DFT results

r2SCAN gives Y3Zn2Ga7 (Cmmm, orthorhombic) a K0 of 80 GPa.

r2SCAN gives YCoSn (P-62m, hexagonal) a principal EFG component Vzz at the Y site of 0.96 ×10²¹ V/m², a ηQ(Y) of 0.21, a principal EFG component Vzz at the Sn site of 8.04 ×10²¹ V/m² and a ηQ(Sn) of 0.36.

r2SCAN gives V7Ge (Pm-3) (remark: metallic, and in good metals electrons carry most of the heat) an electronic thermal conductivity from the Wiedemann–Franz law at room temperature of 8.0 W/(m·K), a B/G ratio of 2.11, a longitudinal wave velocity of 6.88 km s⁻¹, a sound velocity vT (shear mode) of 3.71 km s⁻¹, a mean sound speed of 4.14 km s⁻¹, a ΘD of 520 K and a minimum lattice thermal conductivity of 1.4 W/(m·K).

r2SCAN gives NiPt3Ag2 (P-3m1, trigonal) a K0 of 188 GPa.

r2SCAN gives HfTiGa2 (P4/mmm) a N(EF) with SOC of 0.55 per eV per atom.

r2SCAN+rVV10 gives C7H8ClCuN3O2 (P-1, triclinic) a Bader partial charge averaged over Cu sites of 1.12 e, a Bader partial charge averaged over C sites of 0.67 e, a Bader partial charge averaged over O sites of -1.25 e, a Bader partial charge averaged over N sites of -1.30 e, a Bader partial charge averaged over H sites of 0.15 e and a Bader partial charge averaged over Cl sites of -0.65 e.

r2SCAN+U gives CuMg14FeO16 (P4/mmm) a charge-current spin polarization Pj of 46 %.

r2SCAN gives YAg2BiS4 (P2/m, monoclinic) a hole eff. mass (19° from c) of 0.13 m₀, a hole eff. mass (19° from bc-plane normal) of 0.65 m₀ and a mh* (∥ b) of 0.86 m₀.